{"formula": "Li4Sr3Si2N6", "sg": "#12", "case": "C_N (7-fold site), substituted fraction x = 1/18", "xc": "DD-r²SCANH", "theoretical occupied-unoccupied gap [eV]": 2.373, "net spin magnetic moment per cell [μ_B]": 1, "highest spin moment of any atom [μ_B]": 0.445}
{"formula": "bcc iron", "sg": "#229", "xc": "r²SCAN+rVV10", "density of states within about 0.4 eV of the Fermi energy [states/eV per atom]": 0.756, "near-EF spin polarization [%]": -61.11, "highest spin moment of any atom [μ_B]": 2.775, "measured": "ordered moment 2.18 μB (for Fe, spin moment, 3d plus 4s, neutron diffraction)"}
{"formula": "Li5HF4", "sg": "#166", "case": "Zn_Li (site 2 of 3), substituted fraction x = 1/20", "xc": "DFT-r2SCAN", "substitutional energy [eV]": 3.8}
{"formula": "orthorhombic zinc tin nitride", "sg": "#33", "case": "(010) face, slab thickness = 10.1 Å", "xc": "TASK", "ionisation energy [eV]": 5.4}
{"formula": "AuAg4", "sg": "#87", "case": "(110) face, slab thickness = 4.5 Å", "xc": "rMGGAC", "density of states within about 0.2 eV of the Fermi energy [states/eV per atom]": 0.244}
{"formula": "RhCoAl2", "sg": "Fm-3m", "case": "Fe substituting for Co, 1 in 8", "xc": "DFT-HSE06", "substitutional energy [eV]": 0.6}
{"formula": "HgZn3Se3Te", "sg": "#156", "case": "neutral O_i, 32 atoms per supercell, pure elements as reference", "xc": "DFT (LDA)", "remark": "doubtful: it includes the strain energy of another functional's geometry", "ΔEf [eV]": -0.4}
{"formula": "Ta5Pd", "sg": "#65", "xc": "BEEF-vdW", "density of states within about 0.2 eV of the Fermi energy [states/eV per atom]": 0.887}
{"formula": "In3Bi3Te2Se4", "sg": "#1", "xc": "GAM", "bulk modulus [GPa]": 15}
{"formula": "MgCd4SeTe4", "sg": "#8", "case": "As_Te (site 3 of 4), substituted fraction x = 1/12", "xc": "DFT-r2SCAN", "a-axis length [Å]": 7.880, "cell length b [Å]": 4.553, "cell parameter along the c axis [Å]": 18.64, "average of the 4 shortest interatomic distances from the doping site [Å]": 2.565, "per-atom volume change ΔV/V0 [%]": -1.522}
{"formula": "TiV2WN2", "sg": "#44", "case": "(010) face, slab thickness = 4.2 Å", "xc": "DFT-HSE06", "remark": "doubtful: it includes the strain energy of another functional's geometry", "surface formation energy [J m⁻²]": 1.9}
{"formula": "La4SbTe7", "sg": "#115", "case": "neutral V_Te (site 3 of 5), 24 atoms per supercell, pure elements as reference", "xc": "SevenNet-0 (machine-learned potential)", "ΔEf [eV]": 0.5}
{"formula": "Ta2MoSi2", "sg": "#127", "case": "Al_Si, substituted fraction x = 1/12", "xc": "DFT-PBEsol", "substitutional energy [eV]": 1.0}
{"formula": "Hg2ZnSTe2", "sg": "#156", "xc": "DFT-PBEsol", "G_VRH [GPa]": 16.25, "modulus of elasticity (Hill average) [GPa]": 43.92, "elastic constant C11 [GPa]": 74.28, "elastic constant C12 [GPa]": 36.87, "elastic constant C13 [GPa]": 33.46, "elastic constant C33 [GPa]": 87.27}
{"formula": "Mg3La3PdAu2", "sg": "#189", "case": "(10-10) face, slab thickness = 20.1 Å", "xc": "r²SCAN+SOC", "density of states within about 0.2 eV of the Fermi energy [states/eV per atom]": 0.823}
{"formula": "HfZrAsP", "sg": "#160", "case": "(11-20) face, slab thickness = 3.7 Å", "xc": "DFT (LDA)", "density of states within about 0.2 eV of the Fermi energy [states/eV per atom]": 0.615}